Calculated properties

## reaction Ir(Me-amd)(CO)2* + H* → Ir(CO)2* + HMe-amd* on Si-terminated IrSi(011) (axes b < a < c), HMe-amd: N,N'-dimethylacetamidine, Me-amd: N,N'-dimethylacetamidinate
rev-vdW-DF2 results
Ir-N distance in the transition state (breaking bond): 2.31 Å
N-H distance in the transition state (forming bond): 1.43 Å
magnitude of the transition state's imaginary frequency (rigid slab): 594 cm-1
net Bader charge on the adsorbate in the transition state: -1.00 e
zero-point correction to the forward barrier: -0.05 eV

## amorphous InGaZnO4 cooled from the melt at 3 K/ps, In atom (bonded to 5 O; 3.69 Å from the defect) at an O vacancy (charge +2; the missing O was bonded to 1 In, 1 Ga and 2 Zn; nearest metals Ga at 1.9 Å, In at 2.1 Å, Zn at 2.5 Å, Zn at 2.5 Å and In at 3.7 Å)
LAK on r²SCAN geometries results
remark: such values missed their lab check, which had only other elements; a learned potential made the glass
quadrupole coupling C_Q of ¹¹⁵In: 314 MHz

## gaseous SnH2(NCMe), name: (acetonitrile)dihydridotin
ωB97M-V//ωB97X-D3(BJ) results
Sn 5p share of the orbital emptied by vertical ionization: 56 %
Sn 5s share of the orbital emptied by vertical ionization: 22 %
H 1s share of the orbital emptied by vertical ionization: 18 %
root-mean-square radius of the orbital emptied by vertical ionization: 1.8 Å

## methylated amorphous SiO2 with 2.8 × 10¹⁴ Si-CH3/cm² and 1.4 × 10¹⁴ OH/cm² (SiOCH model), reaction C3H9OSi* + H* → C3H10OSi at a full inhibitor layer of (dimethylamino)trimethylsilane (bound by SiMe3(NMe2) + H* → SiC3H9* + C2H7N; 0.7 per nm²), 1.45 nm² surface unit cell
optB88-vdW//r²SCAN+rVV10 results
remark: r2SCAN+rVV10 missed its lab check on layers' densities and losses; from a constrained structure, not a true saddle; one patch of a glass that a learned potential made; the products lie above the transition state; the saddle may be that of another motion; the slab may have a lower form
activation barrier: 5.29 eV

## elemental silicon, Pt_Si-F_i, charge 0, spin 1/2, about Cs symmetry, nucleus: Si with 4 Si at 2.35 to 2.37 Å, 3.81 Å from the atom with the most spin, mean of 2 alike
PBEsol on HSE06 geometries results
remark: not a gapped ground state in this method; sensitive to the k-mesh
net spin on the atom (in its Voronoi cell): 0.030 electrons

## an isolated pair of neutral P and Ru atoms, lowest electronic state found, classical scattering by the repulsive part of the potential, Ru striking P at rest, by laboratory energy
scalar-relativistic r²SCAN results
remark: not checked against measurements
nuclear stopping cross section (at 426 eV): 555 eV Å²
nuclear stopping cross section (at 1279 eV): 1050 eV Å²
nuclear stopping cross section (at 4263 eV): 1780 eV Å²
nuclear stopping cross section (at 12789 eV): 2570 eV Å²

## metallic rhodium (space group Fm-3m), self-supporting film (orientation (111), thickness 0.66 nm), 3 atomic layers thick, top surface covered by an ordered oxygen overlayer at 8 atoms nm⁻²
DFT (r2SCAN) results
remark: not checked against measurements; magnetic here, unlike the bulk, perhaps spuriously
adsorption energy per O atom (against ½ O2, negative if bound, without zero-point energy): -1.89 eV

## gas-phase DEA reaction AlH2F + e⁻ → AlH2⁻ + F
ωB97M-V//ωB97X-D3(BJ) results
remark: not checked against measurements
thermochemical threshold energy at 0 K: 5.72 eV

## lone lithium atom on a free-standing one-layer 1T-SnS2 membrane with two S vacancies, one in each face and as near each other as possible
RPBE on r²SCAN+rVV10 geometries results
remark: the same calculation in r2SCAN+rVV10 missed its lab check
binding energy (at its deepest site, against the free atom, positive if bound): 2.50 eV
energy relative to the free atom (at the transition state for passing through): -1.30 eV
energy relative to an adatom on the pristine sheet (at its deepest site): 0.00 eV
energy relative to an adatom on the pristine sheet (at the transition state for passing through): 1.20 eV

## amorphous In-Ga oxide (In:Ga = 1:2), Ga atom (bonded to 5 O at 1.91 to 2.11 Å), defect-free, quenched sample 1
DFT (r2SCAN) results
remark: such values missed their lab check; a learned potential made the glass
quadrupole coupling C_Q of ⁷¹Ga: 13.4 MHz
field-gradient asymmetry η: 0.57

## clean GaP(110)
HSE06 ΔSCF on r²SCAN+rVV10 geometries results
core-level P 2p3/2 binding energy (interior line, about 4 Å deep, from the vacuum level, calibrated to one measured line): 133.76 eV

## amorphous In-Ga-Zn-O (In:Ga:Zn = 1:3:2), O atom (bonded to 1 Ga and 2 Zn; 3.24 Å from the defect) at interstitial H (charge -1; as a hydroxyl; nearest metals Ga at 2.4 Å, In at 2.7 Å, In at 2.8 Å, Ga at 3.1 Å and Zn at 3.4 Å)
HSE06 on r²SCAN geometries results
remark: such values missed their lab check; a learned potential made the glass; metals trap two of the electrons, and in HSE06 such forms are almost never as stable as charge +1
quadrupole coupling C_Q of ¹⁷O: 4.95 MHz

## Ru(C2H5)Cp(CO)2 adsorbed on Ru(10-11)
rev-vdW-DF2 results
remark: this method missed its lab check; some starts fell apart, so it may be short-lived
adsorption energy (negative if bound): -3.37 eV
formation energy (against Ru(s), CH4(g), H2O(g) and H2(g)): 7.83 eV

## (2×1)-reconstructed Si0.5Ge0.5(100) with each dimer atom capped by one H, reaction GeH4 → GeH3* + H* (opening one of the surface's Si-Ge bonds), 1.22 nm² surface unit cell
rev-vdW-DF2//r²SCAN+rVV10 results
remark: not checked against measurements; one random arrangement of the alloy
reaction energy (from the separated reactants to the adsorbed products): -0.35 eV

## gas-phase protolysis MoH2Cp2 + HCl → MoH2CpCl + CpH
ωB97M-V//ωB97X-D3(BJ) results
remark: this method missed its lab check on activation energies; the saddle lies below the separated products
activation enthalpy at 298 K (from separated reactants, singlet path): 119.1 kJ/mol

## amorphous In-Ga-Zn-O (In:Ga:Zn = 1:4:1), O atom (bonded to 2 Ga and 1 Zn; 3.34 Å from the defect) at interstitial H (charge +1; as a hydroxyl; nearest metals Ga at 2.5 Å, Zn at 2.5 Å, In at 3.0 Å, Ga at 3.4 Å and In at 3.4 Å)
DFT (r2SCAN) results
remark: not checked against measurements; a learned potential made the glass; without the cell's charged background, about 0.2 eV higher per unit of positive charge; with the core hole its sign may differ
initial-state O 1s binding-energy shift (relative to its element's mean in the defect-free film): -0.30 eV
initial-state O 1s binding-energy shift (relative to the same atom without the defect): 0.11 eV

## wurtzite AlN with Be on 6.25% of the cation sites and compensating vacancies on 2.08% of the N sites, zero stress, single Al45Be3N47 SQS, homogeneous polarization switching via the nonpolar h-BN-like phase
DFT (PBEsol) results
remark: not checked against measurements
switching barrier: 158.3 meV per formula unit
energy of the reversed state relative to the start, with the dopants left in place: -0.5 meV per formula unit
spontaneous polarization (half the charge switched along c): 129.2 μC/cm²

## amorphous In-Ga-Zn oxide (In:Ga:Zn = 2:1:2), O atom (bonded to 2 In and 2 Zn; 3.20 Å from the defect) at an O vacancy holding two H (charge 0; as two H on metals; the missing O was bonded to 2 In and 2 Zn; nearest metals In at 2.2 Å, In at 2.2 Å, Zn at 2.6 Å, Zn at 3.1 Å and In at 3.7 Å)
DFT (r2SCAN) results
remark: such values missed their lab check; a learned potential made the glass
quadrupole coupling C_Q of ¹⁷O: 2.16 MHz
field-gradient asymmetry η: 0.58

## 3C-SiC (space group F-43m), P on Si's site next to a vacancy of C, in its lowest form at each charge
hybrid DFT (HSE06) results
remark: not checked against measurements
lowest principal value of the elastic dipole (positive if it expands the crystal) (charge 0): -19.3 eV
middle principal value of the elastic dipole (positive if it expands the crystal) (charge 0): -2.1 eV
highest principal value of the elastic dipole (positive if it expands the crystal) (charge 0): 11.6 eV

## amorphous Si3N4 surface with 4.3 NH2 nm⁻² and 4.3 NH nm⁻², tetrakis(dimethylamido)hafnium adsorbed on a full inhibitor layer of butanoic acid (bound by nPrCOOH + NH2* → C4H7O2* + NH3; 4.3 per nm²), less one molecule per cell,, 1.16 nm² surface unit cell
transition-state theory on optB88-vdW//r²SCAN+rVV10 results
remark: not checked against measurements; one patch of a glass that a learned potential made; the slab has a lower form; with estimated vibrations
Arrhenius activation energy of molecular desorption (250 °C): 0.86 eV
log10 of the rate constant of molecular desorption in s⁻¹ (150 °C): 8.8
log10 of the rate constant of molecular desorption in s⁻¹ (250 °C): 10.8
log10 of the rate constant of molecular desorption in s⁻¹ (350 °C): 12.1

## elementary step Al(CH2CHCH2)(CH3)2* → Al(CH2CHCH2)(CH3)* + CH3* on NiAl(110) with mixed Al/Ni termination
harmonic transition-state theory on optB88-vdW//rev-vdW-DF2 results
remark: the same calculation in rev-vdW-DF2 missed its lab check on barriers
log10 of the forward rate constant in s⁻¹ (200 °C): 7.5
log10 of the forward rate constant in s⁻¹ (300 °C): 8.3
log10 of the forward rate constant in s⁻¹ (400 °C): 9.0
log10 of the backward rate constant in s⁻¹ (300 °C, per site at unit coverages): 8.9
log10 of the reaction probability per collision from the gas (300 °C): -0.1

## 2H-MoS2 (space group P63/mmc), O on S's site next to a vacancy of S, 2H polytype, at the measured lattice, charge 0, atom: O with 3 Mo at 2.04 Å, part of the defect
HSE06 ΔSCF on r²SCAN geometries results
remark: such values missed their lab check
core-level O 1s binding-energy shift (relative to O on S's site at charge 0): 0.06 eV

## Pca21-phase HfO2 doped with 6.25% La and 3.12% Ce (cation-site basis) and containing 1.56% compensating O vacancies (O-site basis), fully relaxed (zero stress), one Hf29La2CeO63 SQS realization, single ferroelectric domain, Voigt axes 1 ∥ long lattice vector and 3 ∥ P counted from fluorite
DFT (r2SCAN) results
remark: not checked against measurements
piezoelectric constant d33: -2.1 pm/V
piezoelectric constant d31: -3.7 pm/V
piezoelectric constant d32: -1.8 pm/V
piezoelectric constant d15: -4.1 pm/V
piezoelectric constant d24: 6.7 pm/V
piezoelectric constant d33,f of a clamped film (along c): -3.77 pm/V

## oxygen atom transfer between MoOF4 and CO to give MoF4 and CO2 in the gas phase
PBE0-D3(BJ)//ωB97X-D3(BJ) results
remark: the same calculation in ωB97M-V missed its lab check on activation energies; spin-contaminated; part of the path wasn't followed, so the barrier may be higher
transition-state enthalpy at 298 K (relative to the separated reactants, singlet path): 165.2 kJ/mol